Formula & Symmetry & Case & Method & Remark & ΔE$_{sub}$ [eV] \\
\hline
tetragonal RuNi$_2$AgAl$_4$ & No. 123 & Cu$_{\mathrm{Ag}}$ center, 1 out of 4 & DFT (PBE) & doubtful: it includes the strain energy of another functional's geometry & -0.75 \\
cubic LiAg$_2$Ga & No. 225 & Hg$_{\mathrm{Ga}}$ center, 1 out of 8 & DFT (PBEsol) & - & 0.40 \\
hexagonal Li3P & P63/mmc & Si substituting for P, 1 in 6 & DFT (r2SCAN) & doubtful & 2.99 \\
triclinic AlGaO$_3$ & No. 2 & Pb$_{\mathrm{Al}}$ center, 1 out of 6 & DFT (PBE) & doubtful: it includes the strain energy of another functional's geometry & 7.33 \\
rhombohedral ordered Hf$_{0.2}$Ti$_{0.8}$N & No. 166 & Zr$_{\mathrm{Hf}}$ center, 1 out of 4 & SevenNet-0 (machine-learned potential) & - & 0.40 \\
Ge2Si & I-4m2 & Sn substituting for Ge (next to 4 Ge), 1 in 20 & PET-OMAD-S (machine-learned potential) & - & 0.29 \\
orthorhombic Ga$_2$OSTe & No. 44 & As$_{\mathrm{Te}}$ center (site 2 of 2), 1 out of 6 & PET-OMat-S (machine-learned potential) & - & 1.18 \\
monoclinic In$_2$Ga$_2$AlSb$_5$ & No. 5 & Si$_{\mathrm{Ga}}$ center (site 2 of 2), 1 out of 6 & DFT (PBEsol) & - & 1.26 \\
cubic ordered Al$_{0.25}$Ga$_{0.75}$As & No. 221 & Hg$_{\mathrm{Al}}$ center, 1 out of 4 & DFT (LDA) & doubtful: it includes the strain energy of another functional's geometry & 1.00 \\
In3Al2N5 & R3m & Ti substituting for In (site 2 of 3), 1 in 12 & AM05 & doubtful: it includes the strain energy of another functional's geometry & -2.55 \\
hexagonal close-packed Re & - & Mo$_{\mathrm{Re}}$ center, 1 out of 36 & DFT (LDA) & doubtful: it includes the strain energy of another functional's geometry & 0.52 \\
trigonal HgSb$_2$O$_6$ & No. 162 & P$_{\mathrm{Sb}}$ center, 1 out of 6 & SevenNet-l3i5 (machine-learned potential) & - & -1.16 \\
trigonal BiSbTe$_2$ & No. 156 & Mo$_{\mathrm{Sb}}$ center (site 3 of 3), 1 out of 9 & MACE-MPA-0+D3(BJ) (machine-learned potential) & - & 1.71 \\
monoclinic Ge$_2$SiN$_4$ & No. 6 & O$_{\mathrm{N}}$ center (site 1 of 8), 1 out of 16 & SCAN & doubtful: it includes the strain energy of another functional's geometry & -0.54 \\
rhombohedral InAlS$_3$ & No. 161 & Cd$_{\mathrm{In}}$ center, 1 out of 6 & MACE-MPA-0 (machine-learned potential) & - & 0.56 \\
cubic ordered Cs$_{0.25}$K$_{0.75}$Br & No. 229 & Cl$_{\mathrm{Br}}$ center, 1 out of 16 & RPBE & doubtful: it includes the strain energy of another functional's geometry & -0.24 \\
tetragonal Ru$_2$Al$_3$ & No. 139 & Ga$_{\mathrm{Al}}$ center (next to 9 Al and 5 Ru), 1 out of 27 & PET-MAD-S 1.6 (machine-learned potential) & - & 0.58 \\
triclinic ordered Si$_{1.25}$Ge$_{1.75}$N$_4$ & No. 1 & O$_{\mathrm{N}}$ center (site 10 of 16), 1 out of 16 & SevenNet-0 (machine-learned potential) & - & -1.51 \\
B20 RuSi & - & Ge$_{\mathrm{Si}}$ center, 1 out of 16 & PW91 & doubtful: it includes the strain energy of another functional's geometry & 0.81 \\
AlNbO4 & Pbcn & Sn substituting for Al, 1 in 8 & DFT (PBEsol) & - & 5.32 \\
trigonal InGa$_2$AsSb$_2$ & No. 156 & Pb$_{\mathrm{Ga}}$ center (next to 3 As and 1 Sb), 1 out of 8 & PET-MAD-S 1.6 (machine-learned potential) & - & 0.82 \\
TaWMoN3 & R3 & Bi substituting for W, under +0.75% of biaxial strain in the (0001) plane, 1 in 4 & WC & doubtful: it includes the strain energy of another functional's geometry & 3.82 \\
triclinic ordered Sb$_2$Se$_{1.5}$Te$_{1.5}$ & No. 2 & I$_{\mathrm{Te}}$ center (3-fold site), 1 out of 9 & DFT (r2SCAN) & doubtful: it includes the strain energy of another functional's geometry & 0.07 \\
trigonal Ga$_4$Al$_2$P$_3$As$_3$ & No. 156 & Si$_{\mathrm{P}}$ center (site 3 of 3), 1 out of 9 & DFT (r2SCAN) & - & 2.09 \\
rhombohedral B$_2$Al$_3$P$_4$As & No. 160 & Si$_{\mathrm{P}}$ center (site 2 of 4), 1 out of 16 & DFT (r2SCAN) & - & 0.98 \\
rocksalt HfC & - & Ti$_{\mathrm{Hf}}$ center, 1 out of 16 & MACE-MPA-0 (machine-learned potential) & - & 0.67 \\
Fe6PtNi & Fm-3m & Cu substituting for Ni, 1 in 4 & DFT (PBE) & - & 0.23 \\
Bi3SbSe3Te3 & - & Br substituting for Se (next to 3 Bi) in a sheet, 1 in 6 & DFT (LDA) & doubtful: it includes the strain energy of another functional's geometry & -0.37 \\
trigonal ordered Cd$_{0.5}$Zn$_{0.5}$O & No. 156 & Al$_{\mathrm{Zn}}$ center, (0001) biaxial strain ε$_∥$ = -2.4% (ordered-cell indexing), 1 of 9 sublattice sites & DFT (PBEsol) & - & -3.71 \\
monoclinic Hf$_3$CN$_2$ & No. 10 & S$_{\mathrm{N}}$ center (site 2 of 3), 1 out of 8 & SevenNet-0 (machine-learned potential) & - & 1.65 \\
orthorhombic HfPtSi & No. 62 & Ag$_{\mathrm{Pt}}$ center, 1 out of 8 & DFT (LDA) & doubtful: it includes the strain energy of another functional's geometry & 2.21 \\
tetragonal Ba$_2$HfZrO$_6$ & No. 123 & P$_{\mathrm{O}}$ center (next to 2 Zr), 1 out of 18 & RPBE & doubtful: it includes the strain energy of another functional's geometry & 7.16 \\